wurtzite gallium mononitride (space group P63mc, hexagonal), Si-Li pair (Si_Ga–Li_Ga), charge 0, Cs symmetry, local vibrational mode: the 8th highest of 11, mostly of atoms other than the defect's Si and Li, in a phonon gap / r2SCAN meta-GGA / mode kinetic energy fraction on N at 2.29 Å from the defect's Li: 0.65 / kinetic energy distribution (KED) fraction for one gallium atom in the vicinity of the defect: 0.06 / kinetic energy distribution (KED) fraction for the Si atom in the defect: 0.03